Task: estimate the DFT (PBEsol) result for the band of the symmetric C-H stretch of CH3 bonded to Al (4 modes per cell) at the reacting site after the step O-SiMe3* + Al2Me6 → O-Al2Me5* + SiMe4 (earlier: SiMe3(NMe2) binds at O-H and loses NMe2 as HNMe2) on hydroxylated α-cristobalite SiO2(101) (single silanols, 4.9 OH/nm²) (A_cell = 1.6 nm²) (remark: the product may have lower forms).
Answer: mean length of the stretching bonds 1.107 Å